Computed values

PBEsol run on sodium niobium oxide (space group Amm2, no. 38) finished: static εr = 217 [expt.: NaNbO3 (Pbcm): static permittivity 260 (298 K, at 1 kHz)]